Calculated properties

When MoReTe4 [P-6m2] (at 1 GPa) is calculated with GGA-PBE (remark: doubtful), the largest spin moment on one atom is 0.612 μB.
We ran GGA-PBE on Cs<sub>2</sub>NaFeF<sub>6</sub> [Fm-3m] and found that its largest spin moment on one atom is 4.530 μB.
We ran r²SCAN on NiSnO<sub>3</sub> [R3c] and found that its largest spin moment on one atom is 1.623 μB.
When LiMnNi<sub>4</sub>O<sub>8</sub> [I-4m2] is calculated with r²SCAN, the largest spin moment on one atom is 4.030 μB.
When TiHf<sub>2</sub>NbO<sub>8</sub> [P2] is calculated with SCAN, the largest spin moment on one atom is 0.506 μB.
When CsRb<sub>2</sub>Ni<sub>2</sub>F<sub>9</sub> [P6<sub>3</sub>/mmc] is calculated with r²SCAN, the largest spin moment on one atom is 1.010 μB.
When Cs<sub>2</sub>Mn<sub>4</sub>O<sub>9</sub> [I-42d] is calculated with r²SCAN, the largest spin moment on one atom is 2.750 μB.
We ran PBE+U on Eu<sub>3</sub>Rh<sub>3</sub>Sb<sub>4</sub> [I-43d] and found that its largest spin moment on one atom is 6.710 μB.
When MnSbO<sub>3</sub> [C2/c] (in the ferromagnetic phase) is calculated with GGA-PBE, the largest spin moment on one atom is 3.402 μB.
We ran PBE+U on Mg3LaMn4O12 [Im-3] and found that its largest spin moment on one atom is 3.390 μB.
We ran HSE on HfVO<sub>4</sub> [P2<sub>1</sub>] and found that its largest spin moment on one atom is 1.012 μB.
We ran HSE on CuZrTeO6 [P42nm] and found that its largest spin moment on one atom is 0.822 μB.
When K<sub>2</sub>NiO<sub>2</sub> [I4/mmm] ((001)-plane biaxial strain: -1.2%) is calculated with GGA-PBEsol, the largest spin moment on one atom is 1.201 μB, the energy relative to the unstrained cell is 1.247 meV/atom and the mean in-plane stress, positive in tension is -0.722 GPa.
When RbFeSnO4 [P31c] is calculated with PBE+U, the largest spin moment on one atom is 4.220 μB.
We ran GGA-PBEsol on a sheet of VS2 (on the lattice of MoS2) (remark: doubtful: the smearing may have much effect on the result) and found that its largest spin moment on one atom is 0.833 μB.
We ran r²SCAN on NaVS<sub>2</sub> [C2/m] ((001)-plane biaxial strain: +1.5%) (remark: doubtful: the cells may be in different spin or electronic states, so their differences needn't come from the stated change) and found that its largest spin moment on one atom is 1.764 μB.
We ran DFT-LDA on MnF<sub>2</sub> [P4<sub>2</sub>/mnm] (constrained to the FeF<sub>2</sub> lattice) and found that its largest spin moment on one atom is 4.782 μB. Measurements on unstrained MnF2 (rutile, P42/mnm) find an ordered moment of 5 μB (for Mn).
We ran GGA-PBE on Y<sub>3</sub>Co<sub>2</sub>Si<sub>3</sub> [Cmcm] and found that its largest spin moment on one atom is 0.000 μB.
When K<sub>2</sub>NaFeF<sub>6</sub> [Fm-3m] is calculated with GGA-PBE, the largest spin moment on one atom is 4.155 μB.
When KCrO<sub>2</sub> [C2/m] is calculated with optB86b-vdW, the largest spin moment on one atom is 2.777 μB.
When HfNbTi<sub>2</sub>O<sub>8</sub> [P-4m2] is calculated with DFT-LDA, the largest spin moment on one atom is 0.267 μB.
When Ca<sub>7</sub>MnRh<sub>2</sub>O<sub>12</sub> [R32] is calculated with r²SCAN, the largest spin moment on one atom is 4.120 μB.
When Sr<sub>2</sub>AuMnGe<sub>2</sub> [Pnma] is calculated with GGA-PBE, the largest spin moment on one atom is 3.470 μB.
We ran HSE on a freestanding sheet of Ta<sub>3</sub>VSe<sub>8</sub> (remark: doubtful) and found that its largest spin moment on one atom is 1.290 μB.